First-principles data

HSE06 on r²SCAN geometries gives a Zn atom (bonded to 5 O; 3.33 Å from the defect) at an O vacancy (charge +2; the missing O was bonded to 1 In, 1 Ga and 2 Zn; nearest metals Zn at 2.1 Å, Zn at 2.3 Å, In at 2.4 Å, Ga at 2.4 Å and Zn at 3.3 Å) in amorphous In-Ga-Zn oxide (In:Ga:Zn = 2:1:3) (remark: such values missed their lab check; a learned potential made the glass) a quadrupole coupling C_Q of ⁶⁷Zn of -19.9 MHz. HSE06 on r²SCAN geometries gives a Zn atom (bonded to 4 O; 3.61 Å from the defect) at an O vacancy (charge +2; the missing O was bonded to 1 Ga and 2 Zn; nearest metals Zn at 1.9 Å, Ga at 2.4 Å, Zn at 2.4 Å, Ga at 2.7 Å and Zn at 2.8 Å) in amorphous gallium zinc oxide with an atomic Ga:Zn ratio of 1:1 (remark: such values missed their lab check; a learned potential made the glass) a quadrupole coupling C_Q of ⁶⁷Zn of 15.6 MHz. r²SCAN predicts that a Zn atom (bonded to 3 O and 1 H; to 4 O without the defect; 1.72 Å from the defect) at an O vacancy with one H 3.2 Å away (charge -1; as H on metal; the missing O was bonded to 1 In, 1 Ga and 1 Zn; the metals nearest to the vacant site are In at 1.7 Å, In at 2.0 Å, In at 2.3 Å, Zn at 2.3 Å and Zn at 3.7 Å) in amorphous mixed oxide of indium, gallium and zinc in the atomic proportions 5:1:6 (remark: such values missed their lab check; a learned potential made the glass; the structure isn't a minimum in HSE06; metals trap two of the electrons, and in HSE06 such forms are almost never as stable as charge +1) has a quadrupole coupling C_Q of ⁶⁷Zn of 33.5 MHz and a field-gradient asymmetry η of 0.24. LAK on r²SCAN geometries predicts that a Zn atom (neighbours O at 1.90, 1.91, 1.98 and 2.06 Å; nearest metal Ga at 2.87 Å; 2.47 Å from the defect) at an O vacancy (charge +2; the missing O was bonded to 1 In and 3 Zn; nearest metals Zn at 2.0 Å, Zn at 2.0 Å, In at 2.4 Å, Zn at 2.5 Å and Zn at 2.9 Å) in amorphous mixed oxide of indium, gallium and zinc in the atomic proportions 1:3:6 (remark: such values missed their lab check; a learned potential made the glass) has a quadrupole coupling C_Q of ⁶⁷Zn of 24.1 MHz and a field-gradient asymmetry η of 0.29. HSE06 on r²SCAN geometries gives a Zn atom (bonded to 4 O; to 5 O without the defect; 2.57 Å from the defect) at an O vacancy (charge 0; the missing O was bonded to 2 In and 2 Zn; nearest metals Zn at 1.6 Å, In at 1.9 Å, In at 2.4 Å, Zn at 2.6 Å and Ga at 3.3 Å) in amorphous mixed oxide of indium, gallium and zinc in the atomic proportions 1:1:2 (remark: such values missed their lab check; a learned potential made the glass) a quadrupole coupling C_Q of ⁶⁷Zn of 18.2 MHz. r²SCAN gives a Zn atom (bonded to 4 O; 3.47 Å from the defect) at an O vacancy with one H 4.3 Å away (charge +1; as H on metal; the missing O was bonded to 3 Ga and 1 Zn; the metals nearest to the vacant site are Ga at 2.1 Å, Zn at 2.2 Å, Ga at 2.4 Å, Ga at 2.5 Å and Ga at 3.1 Å) in InGaZnO4 (amorphous, low density, 5.53 g/cm³) (remark: such values missed their lab check; a learned potential made the glass; the structure isn't a minimum in HSE06; the sign means little, as η is near 1) a quadrupole coupling C_Q of ⁶⁷Zn of -18.6 MHz and a field-gradient asymmetry η of 0.94. r²SCAN gives a Zn atom (bonded to 4 O at 1.94 to 2.17 Å) in amorphous indium zinc oxide with an atomic In:Zn ratio of 1:3 (pristine structure from quench run 5) (remark: such values missed their lab check; a learned potential made the glass) a quadrupole coupling C_Q of ⁶⁷Zn of 26.6 MHz and a field-gradient asymmetry η of 0.25. LAK on r²SCAN geometries gives a Zn atom (bonded to 4 O; 3.09 Å from the defect) at an O vacancy (charge 0; the missing O was bonded to 4 Zn; nearest metals Zn at 1.5 Å, Zn at 1.6 Å, Zn at 1.9 Å, Zn at 2.2 Å and Zn at 3.1 Å) in amorphous gallium zinc oxide with an atomic Ga:Zn ratio of 1:2 (remark: such values missed their lab check; a learned potential made the glass) a quadrupole coupling C_Q of ⁶⁷Zn of 33.3 MHz. HSE06 on r²SCAN geometries predicts that a Zn atom (bonded to 4 O; 3.06 Å from the defect) at an O vacancy (charge +2; the missing O was bonded to 1 In and 3 Zn; nearest metals Zn at 2.4 Å, Zn at 2.5 Å, Zn at 2.7 Å, Zn at 3.1 Å and In at 3.1 Å) in amorphous indium zinc oxide with an atomic In:Zn ratio of 1:5 (remark: such values missed their lab check; a learned potential made the glass; includes a lasting rearrangement of the glass) has a quadrupole coupling C_Q of ⁶⁷Zn of 25.9 MHz. LAK on r²SCAN geometries gives a Zn atom (bonded to 3 O and 1 H; to 4 O without the defect; 1.78 Å from the defect) at an O vacancy with one H 2.3 Å away (charge -1; as H on metal; the missing O was bonded to 1 In and 3 Zn; the metals nearest to the vacant site are In at 1.9 Å, Zn at 2.0 Å, Zn at 2.2 Å, Zn at 2.2 Å and In at 3.0 Å) in amorphous indium zinc oxide with an atomic In:Zn ratio of 1:1 (remark: such values missed their lab check; a learned potential made the glass; it may ionize in a larger cell; metals trap two of the electrons, and in HSE06 such forms are almost never as stable as charge +1) a quadrupole coupling C_Q of ⁶⁷Zn of 22.3 MHz. HSE06 on r²SCAN geometries gives a Zn atom (with a share of the trapped electrons; neighbours O at 1.79, 1.83 and 2.50 Å; nearest metal Zn at 2.81 Å; 2.21 Å from the defect) at an O vacancy (charge 0; the missing O was bonded to 1 Ga and 2 Zn; nearest metals Ga at 1.5 Å, Zn at 1.5 Å, Zn at 2.2 Å, Zn at 3.2 Å and Zn at 3.6 Å) in amorphous gallium zinc oxide with an atomic Ga:Zn ratio of 1:5 (remark: such values missed their lab check; a learned potential made the glass) a quadrupole coupling C_Q of ⁶⁷Zn of -60.8 MHz and a field-gradient asymmetry η of 0.02. r²SCAN gives a Zn atom (bonded to 4 O; 3.78 Å from the defect) at an O vacancy (charge +2; the missing O was bonded to 2 In and 1 Ga; nearest metals Ga at 2.3 Å, In at 2.5 Å, In at 2.6 Å, Zn at 2.9 Å and In at 3.1 Å) in amorphous mixed oxide of indium, gallium and zinc in the atomic proportions 3:2:1 (remark: such values missed their lab check; a learned potential made the glass; the sign means little, as η is near 1) a quadrupole coupling C_Q of ⁶⁷Zn of -20.3 MHz and a field-gradient asymmetry η of 0.92. LAK on r²SCAN geometries predicts that a Zn atom (bonded to 4 O; 3.34 Å from the defect) at interstitial H (charge -1; as H on metal; nearest metals In at 1.8 Å, Zn at 1.9 Å, Zn at 2.1 Å, In at 2.9 Å and In at 2.9 Å) in amorphous indium zinc oxide with an atomic In:Zn ratio of 1:2 (remark: such values missed their lab check; a learned potential made the glass; usually not the lowest form at this charge; the sign means little, as η is near 1) has a quadrupole coupling C_Q of ⁶⁷Zn of 13.7 MHz. r²SCAN gives a Zn atom (bonded to 4 O and 1 H; to 5 O without the defect; 1.97 Å from the defect) at an O vacancy holding one H (charge -1; as H on metal; the missing O was bonded to 1 In, 1 Ga and 2 Zn; nearest metals Zn at 1.9 Å, Zn at 2.0 Å, Ga at 2.2 Å, In at 2.2 Å and Ga at 3.4 Å) in amorphous mixed oxide of indium, gallium and zinc in the atomic proportions 1:4:1 (remark: such values missed their lab check; a learned potential made the glass; metals trap two of the electrons, and in HSE06 such forms are almost never as stable as charge +1; includes a lasting rearrangement of the glass) a quadrupole coupling C_Q of ⁶⁷Zn of 16.9 MHz and a field-gradient asymmetry η of 0.60. HSE06 on r²SCAN geometries predicts that a Zn atom (bonded to 4 O at 1.91 to 2.02 Å) (the highest in coupling of 3 such) in amorphous mixed oxide of indium, gallium and zinc in the atomic proportions 2:1:2 (pristine structure from quench run 6) (remark: such values missed their lab check; a learned potential made the glass) has a quadrupole coupling C_Q of ⁶⁷Zn of 18.3 MHz. LAK on r²SCAN geometries predicts that a Zn atom (neighbours O at 1.95, 1.95 and 2.03 Å; H at 1.66 Å; nearest metal Ga at 2.90 Å; 1.66 Å from the defect) at an O vacancy holding two H (charge 0; as two H on metals; the missing O was bonded to 1 In and 2 Zn; nearest metals Zn at 2.0 Å, In at 2.0 Å, Zn at 2.3 Å, In at 3.2 Å and Ga at 3.5 Å) in amorphous mixed oxide of indium, gallium and zinc in the atomic proportions 3:1:2 (remark: such values missed their lab check; a learned potential made the glass) has a quadrupole coupling C_Q of ⁶⁷Zn of 10.9 MHz and a field-gradient asymmetry η of 0.67. HSE06 on r²SCAN geometries predicts that a Zn atom (bonded to 4 O; 2.30 Å from the defect) at an O vacancy holding one H (charge -1; as H on metal; the missing O was bonded to 1 In and 2 Zn; nearest metals Zn at 1.6 Å, Zn at 1.8 Å, In at 1.8 Å, Zn at 2.8 Å and In at 2.9 Å) in amorphous In-Ga-Zn oxide (In:Ga:Zn = 1:1:4) (remark: such values missed their lab check; a learned potential made the glass; metals trap two of the electrons, and in HSE06 such forms are almost never as stable as charge +1) has a quadrupole coupling C_Q of ⁶⁷Zn of -31.9 MHz. HSE06 on r²SCAN geometries predicts that a Zn atom (bonded to 4 O at 1.91 to 2.06 Å) in amorphous gallium zinc oxide with an atomic Ga:Zn ratio of 2:1 (pristine structure from quench run 8) (remark: such values missed their lab check; a learned potential made the glass) has a quadrupole coupling C_Q of ⁶⁷Zn of 36.5 MHz. r²SCAN gives a Zn atom (bonded to 4 O; 2.58 Å from the defect) at an O vacancy (charge +2; the missing O was bonded to 2 In and 1 Zn; nearest metals In at 2.4 Å, Zn at 2.6 Å, In at 2.8 Å, In at 3.0 Å and In at 3.1 Å) in amorphous In-Zn oxide (In:Zn = 2:1) (remark: such values missed their lab check; a learned potential made the glass) a quadrupole coupling C_Q of ⁶⁷Zn of 57.1 MHz and a field-gradient asymmetry η of 0.12. HSE06 on r²SCAN geometries gives a Zn atom (bonded to 4 O; 3.46 Å from the defect) at interstitial H (charge -1; as a hydroxyl; nearest metals Zn at 2.6 Å, Zn at 2.6 Å, In at 2.6 Å, In at 2.6 Å and Ga at 2.7 Å) in amorphous mixed oxide of indium, gallium and zinc in the atomic proportions 5:1:3 (remark: such values missed their lab check; a learned potential made the glass; metals trap two of the electrons, and in HSE06 such forms are almost never as stable as charge +1; includes a lasting rearrangement of the glass) a quadrupole coupling C_Q of ⁶⁷Zn of -12.9 MHz. LAK on r²SCAN geometries gives a Zn atom (neighbours O at 1.89, 2.09 and 2.11 Å; H at 1.67 Å; nearest metal Ga at 2.70 Å; 1.67 Å from the defect) at an O vacancy holding one H (charge -1; as H on metal; the missing O was bonded to 2 Ga and 1 Zn; nearest metals Ga at 1.4 Å, Ga at 1.8 Å, Zn at 2.8 Å, Ga at 3.2 Å and Ga at 3.3 Å) in amorphous gallium zinc oxide with an atomic Ga:Zn ratio of 5:1 (remark: such values missed their lab check; a learned potential made the glass; metals trap two of the electrons) a quadrupole coupling C_Q of ⁶⁷Zn of -26.8 MHz and a field-gradient asymmetry η of 0.24. HSE06 on r²SCAN geometries gives a Zn atom (bonded to 4 O; 2.24 Å from the defect) at an O vacancy (charge +2; the missing O was bonded to 1 In, 2 Ga and 1 Zn; nearest metals Zn at 2.2 Å, Ga at 2.3 Å, Ga at 2.3 Å, In at 2.5 Å and Ga at 3.3 Å) in amorphous mixed oxide of indium, gallium and zinc in the atomic proportions 2:3:1 (remark: such values missed their lab check; a learned potential made the glass; includes a lasting rearrangement of the glass) a quadrupole coupling C_Q of ⁶⁷Zn of 25.4 MHz.